Calculated properties

Q: What does r2SCAN give for ReMgPb$_{2}$O$_{6}$ [Fm-3m]?
A: The maximum on-site magnetic moment is 0.48 Bohr magnetons, the μ_0M_s is 0.09 T, the Fermi-level spin polarization magnitude is 96 % and the energetic preference for ferromagnetism over the lowest-lying alternative ordering is 9 meV per magnetic atom.

Task: estimate the r2SCAN result for VTiBa$_{2}$O$_{6}$ [I4mm].
Answer: maximum on-site magnetic moment 0.69 Bohr magnetons, μ_0M_s 0.00 T and energetic preference for ferromagnetism over the lowest-lying alternative ordering -25 meV per magnetic atom